1. K4AgAuSb2 (space group C2/m): PET-MAD-S 1.6 (machine-learned potential) enthalpy of formation -0.57 eV atom⁻¹
2. MoSi2-type AlAu₂ (space group I4/mmm): r2SCAN meta-GGA (remark: doubtful: it includes the strain energy of another functional's geometry) enthalpy of formation -0.32 eV atom⁻¹; vs measured: AlAu2 (γ): formation enthalpy = -104.7 kJ/mol
3. germanium diselenide (GeSe₂) (space group P3̄m1), freestanding sheet, 1L: optB86b-vdW DOS within ~0.2 eV of EF 0.320 states/eV per atom
4. W3Mo5 (space group C2/m), neutral W vacancy (next to 5 Mo and 3 W), 32-atom cell: DFT (PBE) DOS within ~0.4 eV of EF 0.579 states/eV per atom